First-principles data

[PBEsol] Y2Si2Se7 [C2/m, No. 12]: wavenumber of the lowest-lying optical phonon at the Brillouin zone centre (negative if imaginary) = -121.3 cm^-1
[r2SCAN] Cu6ScLaCa [P6/mmm, No. 191]: wavenumber of the lowest-lying optical phonon at the Brillouin zone centre (negative if imaginary) = -33.93 cm^-1
[PBEsol] Pt3Rh [Pm-3m, No. 221], +1.2% isotropic strain within the (001) plane: wavenumber of the lowest-lying optical phonon at the Brillouin zone centre (negative if imaginary) = 124.8 cm^-1
[SevenNet-l3i5 (machine-learned potential)] Ni7PdPtFe3 [Pmmm, No. 47]: wavenumber of the lowest-lying optical phonon at the Brillouin zone centre (negative if imaginary) = 72.49 cm^-1
[EAM (force field)] Pd4CoFe3 [C2/m, No. 12]: wavenumber of the lowest-lying optical phonon at the Brillouin zone centre (negative if imaginary) = 89.61 cm^-1
[PET-OMat-S (machine-learned potential)] Pt4Ti3 [I4/mmm, No. 139]: wavenumber of the lowest-lying optical phonon at the Brillouin zone centre (negative if imaginary) = 59.86 cm^-1
[MACE-MPA-0 (machine-learned potential)] PbGe3S2Te2 [R-3m, No. 166]: wavenumber of the lowest-lying optical phonon at the Brillouin zone centre (negative if imaginary) = -68.04 cm^-1
[rVV10] C4H4BI3N2 [P-1]: wavenumber of the lowest-lying optical phonon at the Brillouin zone centre (negative if imaginary) = 25.30 cm^-1
[MACE-MPA-0 (machine-learned potential)] InZnAgTe3 [Cm, No. 8]: wavenumber of the lowest-lying optical phonon at the Brillouin zone centre (negative if imaginary) = 33.07 cm^-1
[LDA] CO2 [P42/mnm, No. 136]: wavenumber of the lowest-lying optical phonon at the Brillouin zone centre (negative if imaginary) = 112.8 cm^-1
[SevenNet-l3i5 (machine-learned potential)] Ni2SrP2 [I4/mmm, No. 139]: wavenumber of the lowest-lying optical phonon at the Brillouin zone centre (negative if imaginary) = 21.14 cm^-1
[PBEsol] SnSr2Sb2 [Cmc21, No. 36]: wavenumber of the lowest-lying optical phonon at the Brillouin zone centre (negative if imaginary) = 37.23 cm^-1
[PET-MAD-S 1.6+D3(BJ) (machine-learned potential)] C22H4F8O2 [P-1, No. 2], at 2 GPa: wavenumber of the lowest-lying optical phonon at the Brillouin zone centre (negative if imaginary) = 47.53 cm^-1
[HSE06] AlPt5Ge [P4/mmm, No. 123]: wavenumber of the lowest-lying optical phonon at the Brillouin zone centre (negative if imaginary) = 70.41 cm^-1
[rVV10] KrF3 [P21/c, No. 14]: wavenumber of the lowest-lying optical phonon at the Brillouin zone centre (negative if imaginary) = 32.61 cm^-1
[PBEsol] HfSiO4 [Cmmm, No. 65]: wavenumber of the lowest-lying optical phonon at the Brillouin zone centre (negative if imaginary) = 140.4 cm^-1, average ε∞ = 4.381, static refractive index n(0) averaged over directions = 2.093 [experiment: HfSiO4 (phase not stated): electronic permittivity 3.8]
[PBEsol] NaTlGeF6 [F-43m]: wavenumber of the lowest-lying optical phonon at the Brillouin zone centre (negative if imaginary) = 65.92 cm^-1, average ε∞ = 2.344, static refractive index n(0) averaged over directions = 1.531, refractive index difference ne − no = 0.000
[EAM (force field)] Ag5Pt3 [Cmmm, No. 65]: wavenumber of the lowest-lying optical phonon at the Brillouin zone centre (negative if imaginary) = 63.94 cm^-1
[PET-OMat-S (machine-learned potential)] Cu3BiSe4 [I-42m]: wavenumber of the lowest-lying optical phonon at the Brillouin zone centre (negative if imaginary) = 51.60 cm^-1
[HSE06+D3(BJ)] C14H10N2 [P21/c]: wavenumber of the lowest-lying optical phonon at the Brillouin zone centre (negative if imaginary) = 50.24 cm^-1
[PET-OMat-S (machine-learned potential)] AlCoIrMn [P4/nmm, No. 129]: wavenumber of the lowest-lying optical phonon at the Brillouin zone centre (negative if imaginary) = 100.1 cm^-1
[PET-OMAD-S (machine-learned potential)] Cu2ZnHfS4 [P-42m]: wavenumber of the lowest-lying optical phonon at the Brillouin zone centre (negative if imaginary) = 56.08 cm^-1
[SevenNet-l3i5 (machine-learned potential)] Co2Mg2Ge [P4/mbm, No. 127]: wavenumber of the lowest-lying optical phonon at the Brillouin zone centre (negative if imaginary) = 39.66 cm^-1
[EAM (force field)] CuAu7 [I4/mmm, No. 139]: wavenumber of the lowest-lying optical phonon at the Brillouin zone centre (negative if imaginary) = 58.13 cm^-1